First-principles data

AlB2 (P6/mmm) by r²SCAN -> polarised reflectance contrast ΔR at 633 nm 32 points